r2SCAN+rVV10 predicts that Ba3Al2As4 (Pnma) (at 300 K) has a lattice thermal conductivity κ_L in the a direction of 1.1 W/m·K, a lattice thermal conductivity along [010] of 1.3 W/m·K and a lattice thermal conductivity along the c axis of 1.2 W/m·K.

r2SCAN+U gives Fe3OF5 (C2/m) (at a temperature of 300 K) a frequency below which phonons contribute 50% of κ_L of 75 1/cm and a frequency below which phonons contribute 90% of κ_L of 199 1/cm.

r²SCAN gives GaSrLiN2 (C2/m) (at a temperature of 600 K) a cubic anharmonic force as a percentage of the harmonic force at classical thermal displacements of 24, a 100 × τ_4ph⁻¹/τ_total⁻¹ for heat-carrying modes of 16 and a Wigner coherence term as a percentage of total κ_L of 36.

HSE06 + SOC predicts that holes in CdBe2Se3 (Fdd2) has a thermoelectric power (TEP) at 300 K with doping of 1e+18 per cubic centimetre of 454 uV/K, a thermoelectric power (TEP) at 300 K with doping of 1e+19 per cubic centimetre of 267 uV/K, a thermoelectric power (TEP) at 300 K with doping of 1e+20 per cubic centimetre of 129 uV/K and a thermoelectric power (TEP) at 300 K with doping of 1e+21 per cubic centimetre of 37 uV/K.

r2SCAN + SOC gives holes in alpha-Na2PtO3 (C2/c) a thermoelectric power (TEP) at 900 K with doping of 1e+18 per cubic centimetre of 826 uV/K, a thermoelectric power (TEP) at 900 K with doping of 1e+19 per cubic centimetre of 628 uV/K, a thermoelectric power (TEP) at 900 K with doping of 1e+20 per cubic centimetre of 430 uV/K and a thermoelectric power (TEP) at 900 K with doping of 1e+21 per cubic centimetre of 230 uV/K.

r²SCAN gives Hf 4f in TiAl3-type Ga3Hf (reference: hafnium, in space group 194) a binding energy below the Fermi energy of 14.23 eV, a chemical shift of the core level of 0.03 eV, an initial-state component of the XPS chemical shift of -0.07 eV and a screening correction to the initial-state core-level shift of 0.09 eV.

r²SCAN gives LaP3O9 (C2221) a theoretical bandgap of 5.55 eV.

r²SCAN predicts that RhInF6 (R-3) (at a temperature of 300 K) has a frequency ω at which the normalized cumulative κ_L of 100 nm grains reaches 50% of 67 1/cm and a frequency ω at which the normalized cumulative κ_L of 100 nm grains reaches 90% of 151 1/cm.

r²SCAN gives CaB5O7F3 (Cmc21) a refractive index for polarisation parallel to the a-axis of 1.572, a n_b of 1.480 and a refractive index for polarisation parallel to the c-axis of 1.552.

HSE06 + SOC predicts that conduction electrons in PtSiS (Pca21) has a thermoelectric power (TEP) at 900 K with doping of 1e+18 per cubic centimetre of -604 uV/K, a thermoelectric power (TEP) at 900 K with doping of 1e+19 per cubic centimetre of -407 uV/K, a thermoelectric power (TEP) at 900 K with doping of 1e+20 per cubic centimetre of -222 uV/K and a thermoelectric power (TEP) at 900 K with doping of 1e+21 per cubic centimetre of -94 uV/K.

r²SCAN predicts that langasite-type ZrGa5La3O14 (remark: signs depend on the cell's orientation) has a frequency-doubling coefficient d11 of -2.05 pm/V.

r²SCAN predicts that Hf3AlN (Cmcm) has an average on-site harmonic force constant for hafnium of 204 N/m, an average on-site harmonic force constant for aluminum of 142 N/m and an average on-site harmonic force constant for nitrogen of 200 N/m.

r2SCAN + SOC gives p-type carriers in AsSeI (P21/c) a thermoelectric power (TEP) at 600 K with doping of 1e+18 per cubic centimetre of 719 uV/K, a thermoelectric power (TEP) at 600 K with doping of 1e+19 per cubic centimetre of 521 uV/K, a thermoelectric power (TEP) at 600 K with doping of 1e+20 per cubic centimetre of 322 uV/K and a thermoelectric power (TEP) at 600 K with doping of 1e+21 per cubic centimetre of 122 uV/K.

r2SCAN + SOC predicts that p-type carriers in ordered In0.25Ga0.75N (P-43m) has a thermoelectric power (TEP) at 600 K with doping of 1e+18 per cubic centimetre of 747 uV/K, a thermoelectric power (TEP) at 600 K with doping of 1e+19 per cubic centimetre of 549 uV/K, a thermoelectric power (TEP) at 600 K with doping of 1e+20 per cubic centimetre of 352 uV/K and a thermoelectric power (TEP) at 600 K with doping of 1e+21 per cubic centimetre of 163 uV/K.

r²SCAN predicts that Hf7CeO16 (P-1) has a Ce-projected mean phonon frequency of 183 1/cm, a Hf-projected mean phonon frequency of 164 1/cm and an O-projected mean phonon frequency of 449 1/cm.

r²SCAN predicts that Y2TiMoO8 (I-4) (remark: without LO-TO splitting) has a highest phonon wavenumber at q = 0 (without LO–TO splitting) of 882 1/cm.

r²SCAN gives BaAu2P4 (Fddd) (at 300 K) a median group velocity v_g of the heat carriers in the direction of maximum thermal conductivity of 1.6 km/s and a median heat-carrier lifetime in the most thermally conductive direction of 4.7 ps.

r²SCAN predicts that ZrTe4 (P4/mcc) has an electrical resistivity at 300 K of 91.0 micro-ohm cm.

r²SCAN predicts that Rh2MgBa3O9 (P63/mmc) (at a temperature of 600 K) has a median mean free path of heat carriers of 14 nm, a median speed of heat-carrying phonons of 2.6 km/s and a median relaxation time τ of the heat carriers of 4.9 ps.

HSE predicts that ZnCdMg6O8 (P4/mmm) has an electronic part of the relative permittivity (ε_el) of 3.40, a refr. index of 1.84, a birefringence Δn of 0.007, a below-gap reflectance of 0.088 and an electronic contribution to the polarizability of 17.0 Å³ per formula unit.

r2SCAN+U and HSE06 gives Sr2CoSe2O6Cl2 (P21/c) an electronic part of the relative permittivity (ε_el) of 3.27, an ionic dielectric constant ε_ion of 7.44, a refr. index of 1.81, a birefringence Δn of 0.090, a below-gap reflectance of 0.083 and an electronic contribution to the polarizability of 21.9 Å³ per formula unit.

r2SCAN+U gives SnFe2LaO6 (P1) (at a temperature of 600 K) a grain-interior phonon thermal conductivity parallel to a at 100 nm grain size of 2.0 W/m·K, a b-axis lattice thermal conductivity of a single 100 nm grain of 1.9 W/m·K and a c-axis lattice thermal conductivity of a single 100 nm grain of 1.8 W/m·K.

r2SCAN+U gives TaCoSr2O6 (Fm-3m) a highest polar longitudinal optical phonon frequency of 777 1/cm.

r2SCAN and HSE06 gives RuErSr2O6 (P21/c) an electronic part of the relative permittivity (ε_el) of 4.81, an ionic dielectric constant ε_ion of 16.9, a refr. index of 2.19, a birefringence Δn of 0.017, a below-gap reflectance of 0.140 and an electronic contribution to the polarizability of 18.0 Å³ per formula unit.